## monoclinic hafnia in P21/c, Ta_{Hf}-S_{O} associate, ground-state structure at each charge state q
HSE results
remark: the supercell may bias an open shell's anisotropy; not checked against measurements
formation energy change ΔE_form of the defect in charge state 0 for a -1.5% hydrostatic change in cell volume: 43 meV
formation energy change ΔE_form of the defect in charge state 0 for a +1.5% hydrostatic change in cell volume: -69 meV
change in defect formation energy at -2% biaxial strain in the (001) plane for charge state 0: 510 meV
change in defect formation energy at +2% biaxial strain in the (001) plane for charge state 0: -481 meV
change in defect formation energy at -1% strain under uniaxial stress along [100], charge state 0: 14 meV
change in defect formation energy at +1% strain under uniaxial stress along [100], charge state 0: -23 meV